Simulation summary

| Formula | Space group | System | Theory | Remark | Result |
|---|---|---|---|---|---|
| Al1 Co1 | Pm-3m | free-standing [110] nanowire (d = 1.91 nm), 102-atom Al51Co51 repeat unit, axial transport at 300 K | RPBE on rescaled PBEsol geometries | not checked against measurements; the k-mesh may miscount a channel | ballistic conductance Gb 12.0 G₀; ballistic conductance normalised to cross-sectional area 0.311 ×10¹⁵ S/m²; specific ballistic conductance (G/A) divided by its bulk value 0.744; bulk-normalized conductivity (CRTA, same τ as bulk) 0.320; percentage of ballistic conductance carried by majority-spin electrons 49 % |
| the reaction Ru(acac)2(CO)2* → Ru(CH3C(O)CHC(CH2)O)(acac)(CO)2* + H* on Ru(0001) precovered with 5.0 O per nm² | - | 1.59 nm² cell, acac: acetylacetonate | optB88-vdW//rev-vdW-DF2 | the same calculation in rev-vdW-DF2 missed its lab check on clean surfaces' barriers | Ea from the adsorbed reactant 0.16 eV; TS energy shift, covered minus clean surface, gas-referenced 0.34 eV |